Computed values

According to HSE06, Ga on Al's site next to Mg on Al's site in α-Al2O3 (R-3c) (charge 0, spin 1/2, about C1 symmetry, nucleus: O with 2 Al at 1.84 to 1.95 Å and 1 Mg at 2.02 Å, with the most spin) has a ¹⁷O A-tensor eigenvalue of smallest magnitude of 67.0 MHz, a ¹⁷O principal hyperfine coupling constant (middle by magnitude) of 67.5 MHz, a largest-magnitude principal value of the ¹⁷O hyperfine tensor of -266 MHz and an A_iso^core(¹⁷O) of 92.9 MHz.
At the HSE06 level, P on Si's site in ZrSiO4 (I41/amd) (charge -2, spin 1/2, about C1 symmetry, nucleus: O with 1 P at 1.66 Å and 2 Zr at 2.10 to 2.22 Å, 1.66 Å from the atom with the most spin) (remark: this charge is never the stable one) shows a ¹⁷O A-tensor eigenvalue of smallest magnitude of -40.3 MHz, a ¹⁷O principal hyperfine coupling constant (middle by magnitude) of -41.5 MHz, a largest-magnitude principal value of the ¹⁷O hyperfine tensor of -86.1 MHz and an A_iso^core(¹⁷O) of 10.9 MHz.
According to HSE06, Co on Hf's site in HfSiO4 (I41/amd) (charge -2, spin 3/2, about Cs symmetry, nucleus: O with 1 Si at 1.61 Å, 1 Hf at 2.16 Å and 1 Co at 2.19 Å, 2.19 Å from the atom with the most spin) has a ¹⁷O A-tensor eigenvalue of smallest magnitude of -9.59 MHz, a ¹⁷O principal hyperfine coupling constant (middle by magnitude) of -9.76 MHz, a largest-magnitude principal value of the ¹⁷O hyperfine tensor of -14.7 MHz and an A_iso^core(¹⁷O) of 0.59 MHz.
According to HSE06, a complex of a substitutional Ge impurity at the Si site and a substitutional Hf impurity at the Si site (GeSi–HfSi) in low quartz (silica) (charge -1, spin 1/2, about C1 symmetry, nucleus: O with 1 Ge at 1.79 Å and 1 Hf at 1.92 Å, 1.79 Å from the atom with the most spin) (remark: a lower, rearranged state exists) has a ¹⁷O A-tensor eigenvalue of smallest magnitude of -6.76 MHz, a ¹⁷O principal hyperfine coupling constant (middle by magnitude) of -6.91 MHz, a largest-magnitude principal value of the ¹⁷O hyperfine tensor of -20.6 MHz and an A_iso^core(¹⁷O) of 3.06 MHz.
According to HSE06, a substitutional W impurity at the Zr site (WZr) in baddeleyite (zirconia) (charge +1, spin 1/2, about C1 symmetry, nucleus: O with 1 W at 2.04 Å and 3 Zr at 2.19 to 2.33 Å, 2.04 Å from the atom with the most spin) has a ¹⁷O A-tensor eigenvalue of smallest magnitude of 3.42 MHz, a ¹⁷O principal hyperfine coupling constant (middle by magnitude) of 5.84 MHz, a largest-magnitude principal value of the ¹⁷O hyperfine tensor of -5.96 MHz and an A_iso^core(¹⁷O) of 0.66 MHz.
According to HSE06, a complex of a substitutional N impurity at the O site and a vacant In site (NO–VIn) in cubic indium oxide (charge 0, spin 1, on the In site with 6 O at a mean 2.19 Å, about C1 symmetry, nucleus: O with 4 In at 2.17 to 2.22 Å, 2.91 Å from the atom with the most spin) has a ¹⁷O A-tensor eigenvalue of smallest magnitude of -4.68 MHz, a ¹⁷O principal hyperfine coupling constant (middle by magnitude) of -6.46 MHz, a largest-magnitude principal value of the ¹⁷O hyperfine tensor of -10.3 MHz and an A_iso^core(¹⁷O) of 1.77 MHz.
According to HSE06, a complex of a substitutional F impurity at the O site and a vacant O site (FO–VO) in quartz-type germanium dioxide (charge 0, spin 1/2, about C1 symmetry, nucleus: O with 2 Ge at 1.73 to 1.78 Å, 1.78 Å from the atom with the most spin, the higher in isotropic coupling's size of 2 such) (remark: this charge is never the stable one) has a ¹⁷O A-tensor eigenvalue of smallest magnitude of -46.3 MHz, a ¹⁷O principal hyperfine coupling constant (middle by magnitude) of -46.7 MHz, a largest-magnitude principal value of the ¹⁷O hyperfine tensor of -83.0 MHz and an A_iso^core(¹⁷O) of 9.15 MHz.
At the HSE06 level, Ga on Mg's site in MgO (Fm-3m) (charge 0, spin 1/2, about Oh symmetry, nucleus: O with 5 Mg at 2.06 to 2.11 Å and 1 Ga at 2.19 Å, 2.19 Å from the atom with the most spin, mean of 6 alike) (remark: this charge is never the stable one) shows a ¹⁷O A-tensor eigenvalue of smallest magnitude of -113 MHz, a ¹⁷O principal hyperfine coupling constant (middle by magnitude) of -113 MHz, a largest-magnitude principal value of the ¹⁷O hyperfine tensor of -145 MHz and an A_iso^core(¹⁷O) of 6.59 MHz.
At the HSE06 level, La on Hf's site next to interstitial Cu in monoclinic HfO2 (P21/c) (charge -1, spin 1/2, about C1 symmetry, nucleus: O with 4 Hf at 2.08 to 2.32 Å and 1 Cu at 2.23 Å, 2.23 Å from the atom with the most spin) (remark: this charge is never the stable one) shows a ¹⁷O A-tensor eigenvalue of smallest magnitude of -47.5 MHz, a ¹⁷O principal hyperfine coupling constant (middle by magnitude) of -47.6 MHz, a largest-magnitude principal value of the ¹⁷O hyperfine tensor of -81.4 MHz and an A_iso^core(¹⁷O) of 8.50 MHz.
According to HSE06, a complex of a substitutional Ta impurity at the Sn site and a substitutional Zn impurity at the Sn site (TaSn–ZnSn) in cassiterite (tin dioxide) (charge +1, spin 1, about C1 symmetry, nucleus: O with 2 Sn at 2.19 to 2.21 Å and 1 Zn at 2.22 Å, 2.88 Å from the atom with the most spin) has a ¹⁷O A-tensor eigenvalue of smallest magnitude of 40.5 MHz, a ¹⁷O principal hyperfine coupling constant (middle by magnitude) of 42.3 MHz, a largest-magnitude principal value of the ¹⁷O hyperfine tensor of -159 MHz and an A_iso^core(¹⁷O) of 58.4 MHz.
According to HSE06, a complex of a substitutional Ga impurity at the Hf site and a substitutional Si impurity at the Hf site (GaHf–SiHf) in ordered Hf₀.₅Zr₀.₅O₂ (Pc, #7) (polar orthorhombic phase, Hf and Zr in alternate (001) planes, charge 0, spin 1/2, about C1 symmetry, nucleus: O with 1 Si at 1.91 Å, 1 Hf at 2.10 Å, 1 O at 2.17 Å and 1 Zr at 2.23 Å, 2.17 Å from the atom with the most spin) (remark: a lower, rearranged state exists) has a ¹⁷O A-tensor eigenvalue of smallest magnitude of -16.9 MHz, a ¹⁷O principal hyperfine coupling constant (middle by magnitude) of -17.8 MHz, a largest-magnitude principal value of the ¹⁷O hyperfine tensor of -153 MHz and an A_iso^core(¹⁷O) of 38.5 MHz.
According to HSE06, a substitutional Co impurity at the Ti site (CoTi) in tetragonal strontium titanate (I4/mcm, #140) (charge -1, spin 2, about C1 symmetry, nucleus: O with 1 Ti at 1.87 Å, 1 Co at 2.02 Å and 2 Sr at 2.66 to 2.67 Å, 2.02 Å from the atom with the most spin) (remark: the ground state is unsure; some of the distortion may be the host's own) has a ¹⁷O A-tensor eigenvalue of smallest magnitude of -11.9 MHz, a ¹⁷O principal hyperfine coupling constant (middle by magnitude) of -12.0 MHz, a largest-magnitude principal value of the ¹⁷O hyperfine tensor of -19.7 MHz and an A_iso^core(¹⁷O) of 3.56 MHz.